{"formula": "Al2 Na2 S6 Zr1", "sg": "C2/m, #12", "xc": "r2SCAN with spin–orbit coupling", "spin-orbit-induced spin splitting in the valence band [meV]": 0.00, "linear-in-k valence-band spin-splitting parameter [eV Å]": 0.00, "CB spin splitting [meV]": 0.00, "conduction-band spin-splitting constant α [eV Å]": 0.00}
{"formula": "Br6 K3 Na1 Tl2", "sg": "C2/m, #12", "xc": "r2SCAN with spin–orbit coupling", "spin-orbit-induced spin splitting in the valence band [meV]": 0.00, "linear-in-k valence-band spin-splitting parameter [eV Å]": 0.00, "CB spin splitting [meV]": 0.00, "conduction-band spin-splitting constant α [eV Å]": 0.00}
{"formula": "AcZnGeH", "sg": "P3m1", "xc": "r2SCAN with spin–orbit coupling", "spin-orbit-induced spin splitting in the valence band [meV]": 2, "linear-in-k valence-band spin-splitting parameter [eV Å]": 0.13, "CB spin splitting [meV]": 1, "conduction-band spin-splitting constant α [eV Å]": 0.18}
{"formula": "As1 P1 Rb2 Zn2", "sg": "P-6m2, #187", "xc": "r2SCAN with spin–orbit coupling", "spin-orbit-induced spin splitting in the valence band [meV]": 0.00, "CB spin splitting [meV]": 0.00}